DFT results

Formula & Symmetry & Case & Theory & Theoretical band gap [eV] \\
\hline
monoclinic SrMgB$_{2}$O$_{5}$ & C2/c & - & r²SCAN & 5.87 \\
rhombohedral Ti$_{4}$Ta$_{4}$C$_{7}$ & R3m & no spin & r²SCAN & 0.00 \\
rhombohedral Ta$_{10}$Se$_{5}$S$_{14}$ & R3 & - & r²SCAN+rVV10 & 0.00 \\
monoclinic Zn$_{3}$Te$_{2}$Se & Cc & - & HSE06 & 2.23 \\